DFT results

Within MACE-MPA-0 (machine-learned potential), orthorhombic ZrCu2Ag3 in Imm2 is found to have an atomic volume of 16.6 Å3/atom.